First-principles data

Calculations on BaBeO2 [No. 64] with r2SCAN yield a ρ_calc of 5.69 g/cm3 and a crystal binding energy relative to isolated atoms of 5.80 eV atom⁻¹.

Calculations on Li3OsAl2 [No. 129] with r2SCAN yield a ρ_calc of 4.39 g/cm3, an energy above the lowest-energy combination of other phases of 51 meV per atom, a crystal binding energy relative to isolated atoms of 3.60 eV atom⁻¹ and a D(E_F) of 0.30 per eV per atom.

With PBE, we obtain for Ti3Zn2 [No. 139] a ρ_calc of 5.69 g/cm3, an energy above the lowest-energy combination of other phases of -7 meV per atom, a crystal binding energy relative to isolated atoms of 3.79 eV atom⁻¹ and a D(E_F) of 0.85 per eV per atom.

With PBE, we obtain for ErGa3 [No. 221] a ρ_calc of 8.14 g/cm3, an energy above the lowest-energy combination of other phases of -38 meV per atom and a D(E_F) of 0.44 per eV per atom.